## single Zn atom on free-standing ML 1T-HfS₂ with a top-bottom S vacancy pair at the shortest possible separation
HSE06+rVV10 on r²SCAN+rVV10 geometries results
remark: not checked against measurements
energy barrier for passing through the monolayer from its lowest-energy site: 1.12 eV

## h-BN monolayer, free-standing, with a 21.8° tilt grain boundary of 5- and 7-membered rings with like-atom N-N bonds, and one V atom
RPBE on r²SCAN+rVV10 geometries results
remark: not checked against measurements
energy barrier for passing through the monolayer from its lowest-energy site: 3.23 eV

## one Ir atom on free-standing monolayer 1T-PtSe2 with two Se vacancies, one in each face and as close as they can be
RPBE on r²SCAN+rVV10 geometries results
remark: not checked against measurements; leaving the opening costs more; a lower state that displaces an atom of the sheet isn't counted
energy barrier for passing through the monolayer from its lowest-energy site: 1.36 eV

## one Nb atom on free-standing monolayer 1H-MoSe2 with O in place of one Se of the upper face
r²SCAN+rVV10 results
remark: not checked against measurements; the highest hop lies on one face, not in the crossing; assumes that the spin changes freely; at its deepest site the atom has taken the place of one Mo, which it pushed off; a lower state that displaces an atom of the sheet isn't counted
energy barrier for passing through the monolayer from its lowest-energy site: 1.91 eV